Simulation summary

## the aqueous equilibrium [Sn(NH3)2(H2O)2]²⁺ ⇌ [Sn(NH3)2(OH)(H2O)]⁺ + H⁺
ωB97M-V/C-PCM//B3LYP-D4 with no outer waters and a literature proton hydration energy results
remark: the same calculation in ωB97M-V/SMD missed its lab check
acidity constant pK_a at 25 °C: -3.2

## the reaction Al(CH3)F* → AlF* + CH3* on Rh(111)
harmonic transition-state theory on r2SCAN+rVV10//rev-vdW-DF2 results
remark: the same calculation in rev-vdW-DF2 missed its lab check on barriers; the slab's lower magnetic state isn't used
log10 of the forward rate constant in s⁻¹ at 200 °C: 12.2
log10 of the forward rate constant in s⁻¹ at 300 °C: 12.2
log10 of the forward rate constant in s⁻¹ at 400 °C: 12.2
log10 of the reverse rate constant in s⁻¹ at 300 °C, per site at unit coverages: 10.3

## m-phase ZrO₂ (space group P21/c) with 12.5% Ce on the cation sublattice in a clustered, adjacent-site configuration, stress-free, Zr28Ce4O64 cell
PBEsol results
smallest of the three pseudocubic lattice parameters: 5.189 angstrom
intermediate-length cell edge in the pseudocubic setting: 5.243 angstrom
longest pseudocubic lattice parameter: 5.350 angstrom

## TaCl₅/(2×2)-O/Ir(111) with a quarter monolayer of fcc-site O, coverage 0.98 per nm², intact
r2SCAN+rVV10 results
remark: not checked against measurements; at best metastable, as a reacted form is lower in r2SCAN+rVV10; a bond of the surface opens
adsorption energy (negative if bound): -2.85 eV

## aqueous conversion of [Co(CH2N5)(H2O)5]²⁺ (octahedral, quintet, ligand bound by 1 ring N) to [Co(CH3N5)(OH)(H2O)4]²⁺ (octahedral, singlet, ligand bound by 1 ring N, protonated at ring N), balanced by liquid water; ligand, in any protonation state: 5-aminotetrazolate
LC-ωPBE-D3(BJ)/SMD//B3LYP-D4 with no outer waters results
remark: not checked against measurements; a ligand is largely a radical, so the oxidation state is only formal
standard ΔG at 25 °C: 23.8 kJ mol⁻¹

## one F atom on free-standing monolayer h-BN with a divacancy
HSE06-D3(BJ) on r2SCAN+rVV10 geometries results
remark: barely checked against measurements
atomic binding energy at the strongest binding site (free-atom reference, exothermic positive): 6.62 eV
energy relative to ½ F2 (at its deepest site): -5.86 eV
energy relative to an adatom on the pristine sheet (at its deepest site): -5.54 eV

## 3C-SiC (space group F-43m), Fe on Si's site, charge +1, 1 unpaired electron
r2SCAN + T-matrix results
remark: not checked against measurements; the defect's scattering is probably a little low; a weak resonance can come from the cell's size; leaves out scattering by the defect's spin or reorientation
frequency of resonant phonon scattering: 6.3 THz

## clean Si(100)-p(2×2) surface with asymmetric dimers, surface Si atom (bonded to 3 Si, and to C of the adsorbate; 0.3 Å below the adsorbate-free surface's top heavy atom; one of 2 alike) beside intact adsorbed aniline, coverage 0.85 per nm²
r2SCAN+rVV10 results
bonded Si–Si distance: 2.38 angstrom
Si–C bond length to the adsorbate: 2.00 angstrom